Simulation summary

- Mn0.5Sc0.5Ni [Pm-3m], random alloy: r2SCAN meta-GGA energy of formation -0.3 eV/atom
- Fe0.75Cu2.25Sn [P63/mmc], random alloy: r2SCAN meta-GGA energy of formation 0.1 eV/atom
- Ta0.5Nb0.5N [P-6m2], random alloy: r2SCAN meta-GGA energy of formation -1.3 eV/atom
- monoclinic Ba<sub>6</sub>RhO<sub>2</sub> (barium rhodium oxide) [C2/m]: r2SCAN+rVV10 energy of formation -1.3 eV/atom
- Ca<sub>0.514</sub>Pb<sub>0.486</sub>Te [Fm-3m], configurationally random alloy: r2SCAN+rVV10 energy of formation -1.2 eV/atom
- monoclinic Ba-In-Bi compound Ba<sub>5</sub>In<sub>2</sub>Bi<sub>5</sub> [C2/m]: r2SCAN+rVV10 energy of formation -0.9 eV/atom
- Mg1.238Mn0.762Si [Fm-3m], random alloy: r2SCAN meta-GGA energy of formation -0.1 eV/atom
- Ba4Cu [Cmce]: r2SCAN+rVV10 energy of formation 0.0 eV/atom
- Sr6HfO8 [Fm-3m]: r2SCAN meta-GGA energy of formation -3.2 eV/atom
- rhombohedral PaOBr<sub>2</sub> [R3m]: r2SCAN+rVV10 energy of formation -2.6 eV/atom
- Al<sub>0.5</sub>Ga<sub>1.5</sub>O<sub>3</sub> [C2/m], configurationally random alloy: r2SCAN meta-GGA energy of formation -2.4 eV/atom
- LaSc<sub>0.25</sub>In<sub>0.75</sub>O<sub>3</sub> [Pnma], configurationally random alloy: r2SCAN meta-GGA energy of formation -3.1 eV/atom
- rhombohedral Cd<sub>3</sub>SnCl<sub>8</sub> (cadmium tin chloride) [R-3m]: r2SCAN+rVV10 energy of formation -1.3 eV/atom
- Lu<sub>0.25</sub>Ti<sub>0.75</sub>B<sub>2</sub> [P6/mmm], configurationally random alloy: r2SCAN meta-GGA energy of formation -1.0 eV/atom
- FePt0.25Pd0.75 [P4/mmm], random alloy: r2SCAN meta-GGA energy of formation -0.2 eV/atom
- monoclinic Yb<sub>2</sub>Cr<sub>2</sub>C<sub>3</sub> (ytterbium chromium carbide) [C2/m]: r2SCAN meta-GGA energy of formation -0.3 eV/atom